Task: estimate the harmonic transition-state theory on optB88-vdW//rev-vdW-DF2 result for Rh(acac)(CO)₂* = Rh(CO)₂* + acac* on Rh(211) (O precoverage 7.9 nm⁻²) (1.78 nm² cell, acac: acetylacetonate) (remark: the same calculation in rev-vdW-DF2 missed its lab check on clean surfaces' barriers; the surface itself rearranges; DFT didn't follow the whole path; may be too fast, as any rise to the separated fragments isn't counted).
Answer: log₁₀ of the forward rate constant k_f (s⁻¹) at 200 °C 5.3, log₁₀ of the forward rate constant k_f (s⁻¹) at 300 °C 6.5, log₁₀ of the forward rate constant k_f (s⁻¹) at 400 °C 7.4 and base-10 logarithm of the reaction probability per incident gas molecule at 300 °C, if not blocked by the layer 0.0